Computed values

Task: estimate the rev-vdW-DF2 on r2SCAN+rVV10 geometries result for a single V atom on free-standing graphene with an O-doped divacancy (4 rim C atoms replaced by O) (remark: not checked against measurements; leaving the opening costs more).
Answer: penetration barrier through the sheet from the landing site 0.07 eV and through-sheet diffusion barrier from the deepest site 1.45 eV